DFT results

(001)-oriented polar orthorhombic Hf0.5Zr0.5O2 (space group Pca2_1) between short-circuited (110)-oriented tungsten electrodes, 8 cation planes thick, ordered alloy, bcc W strained to fit the film, single domain, polarization counted from cubic fluorite, with Sn in place of all the outermost cations at its top interface / RPBE on r2SCAN+rVV10 geometries (remark: not checked against measurements; an interface reacted; such voltages were far off in lab checks, mostly with the wrong sign) / (φn^top − φn^bottom)/e at zero displacement field: 0.40 V